*CH<sub>3</sub>CH<sub>2</sub>CH → *CH<sub>3</sub>CH<sub>2</sub>C + *H over Mo(321); rev-vdW-DF2 (remark: this method missed its lab check); forward barrier E<sub>a</sub>,fwd, referenced to the adsorbed reactant 0.26 eV
the reaction Ru(cyclo[C(CHCH3)CHCHCHCH])(dmpd)* → Ru(dmpd)* + cyclo[C(CHCH3)CHCHCHCH]* on Ru(0001), dmpd: 2,4-dimethylpentadienyl; r2SCAN+rVV10//rev-vdW-DF2 (remark: the same calculation in rev-vdW-DF2 missed its lab check; the barrier may be far too high, as the path may not begin at the reactant's lowest pose); forward barrier E<sub>a</sub>,fwd, referenced to the adsorbed reactant 0.87 eV